{"formula": "Ta3V5Mo4Os4", "sg": "P-43m", "xc": "revTPSS", "density of states within about 0.4 eV of the Fermi level [states/eV per atom]": 0.501}
{"formula": "Hf2N2O(010) surface", "sg": "P21/m", "case": "5.1 Å slab", "xc": "HSE", "calculated band gap [eV]": 2.39}
{"formula": "SnAu2F8", "sg": "P-1", "xc": "SevenNet-l3i5+D3(BJ) (machine-learned potential)", "energy of formation [eV/atom]": -1.57}
{"formula": "WMo5Al2", "sg": "P-4m2", "case": "neutral vacant molybdenum site (site 1 of 2), 32-atom supercell, referenced to the pure elements", "xc": "GGA-PBEsol", "defect formation energy [eV]": 3.58}
{"formula": "Ge8SSe3Te4", "sg": "Pm", "case": "neutral vacant tellurium site (site 1 of 4), supercell of 32 atoms", "xc": "DD-r²SCANH+SOC", "calculated widest gap near the Fermi level [eV]": 0.547, "calculated gap between filled and empty levels [eV]": 0.547}
{"formula": "dicesium uranium hexabromide", "sg": "Fm-3m", "case": "gadolinium substituting for uranium, substitution level 1/4", "xc": "r²SCAN", "remark": "doubtful: it includes the strain energy of another functional's geometry", "substitution energy [eV]": -1.58}
{"formula": "Ti5Ge3N", "sg": "P63/mcm", "case": "sulfur substituting for nitrogen, substitution level 1/4", "xc": "HSE", "remark": "doubtful: it includes the strain energy of another functional's geometry", "substitution energy [eV]": 0.94}
{"formula": "Ti3Pt", "sg": "Pm-3n", "case": "Au substituting for Pt, 1 in 8", "xc": "HISS", "remark": "doubtful: the cell isn't fully relaxed", "density of states within about 0.4 eV of the Fermi level [states/eV per atom]": 0.752}
{"formula": "YNbSi(100) surface", "sg": "P4/nmm", "case": "13.9 Å slab", "xc": "HSE", "calculated band gap [eV]": 0.00}
{"formula": "Bi3PS3(010) surface", "sg": "P21/m", "case": "8.1 Å slab", "xc": "PET-OMat-S (machine-learned potential)", "surface energy [J/m2]": 0.26}
{"formula": "MnFeCoPd", "sg": "P4mm", "xc": "r²SCAN", "density of states within about 0.4 eV of the Fermi level [states/eV per atom]": 0.674, "spin polarisation near the Fermi level [%]": -48.54, "largest spin moment on one atom [μB]": 3.540}
{"formula": "MgAu5As", "sg": "P4/mmm", "case": "zinc substituting for gold (10-fold site), substitution level 1/20", "xc": "r²SCAN", "density of states within about 0.4 eV of the Fermi level [states/eV per atom]": 0.338}
{"formula": "La4Te2SeS", "sg": "P2/m", "case": "neutral oxygen interstitial defect, 32-atom supercell, referenced to the pure elements", "xc": "GGA-PBEsol", "defect formation energy [eV]": -4.29}
{"formula": "Ti2GaN", "sg": "P63/mmc", "case": "(10-10) surface, 12.9 Å film", "xc": "r²SCAN", "density of states within about 0.2 eV of the Fermi level [states/eV per atom]": 0.656}
{"formula": "Bi3AsSe2", "sg": "C2/c", "case": "(010) surface, 20.7 Å film", "xc": "HSE", "remark": "doubtful: it includes the strain energy of another functional's geometry", "surface energy [J/m2]": 0.14}
{"formula": "MgZrPdAg(110) surface", "sg": "F-43m", "case": "9.3 Å slab", "xc": "LDA", "calculated band gap [eV]": 0.00}
{"formula": "Ta2WMoSe8", "sg": "P1", "case": "antimony substituting for selenium (site 7 of 8), substitution level 1/16", "xc": "r²SCAN+rVV10", "remark": "doubtful: the cells may differ in a second way, such as a distortion that only some of them made, so their differences needn't come from the stated change", "density of states within about 0.4 eV of the Fermi level [states/eV per atom]": 0.447}
{"formula": "Mg5AgZn2", "sg": "Fmmm", "case": "neutral vacant magnesium site (14-fold site), 32-atom supercell, referenced to the pure elements", "xc": "r²SCAN", "defect formation energy [eV]": 1.30}
{"formula": "KAuCl2", "sg": "P63/mmc", "case": "iodine substituting for chlorine, substitution level 1/16", "xc": "PBEsol+D3", "calculated widest gap near the Fermi level [eV]": 3.301, "calculated gap between filled and empty levels [eV]": 3.301}
{"formula": "V3Ni2", "sg": "I4/mmm", "case": "(101) surface, 9.9 Å film", "xc": "GGA-PBEsol", "surface energy [J/m2]": 3.11}
{"formula": "Ta3Ru", "sg": "Pm-3n", "case": "neutral nitrogen interstitial defect, 32-atom supercell, Ta-rich conditions", "xc": "BLYP", "remark": "doubtful: it includes the strain energy of another functional's geometry", "defect formation energy [eV]": 0.85}
{"formula": "Zr5Mo(101) surface", "sg": "P4/mmm", "case": "12.7 Å slab", "xc": "SOGGA", "remark": "doubtful: the cells may differ in a second way, such as a distortion that only some of them made, so their differences needn't come from the stated change", "density of states within about 0.2 eV of the Fermi level [states/eV per atom]": 1.292}
{"formula": "FePt4Ni4", "sg": "I4/mmm", "case": "neutral Pt vacancy, 27-atom cell", "xc": "GGA-PBEsol", "density of states within about 0.4 eV of the Fermi level [states/eV per atom]": 1.150, "spin polarisation near the Fermi level [%]": -30.22, "net spin moment of the cell [μB]": 20.54, "largest spin moment on one atom [μB]": 3.087}
{"formula": "Mg12AuIn3", "sg": "P4/mmm", "case": "Cd substituting for In (site 1 of 2), 1 in 6", "xc": "WC", "remark": "doubtful: it includes the strain energy of another functional's geometry", "substitution energy [eV]": 0.13}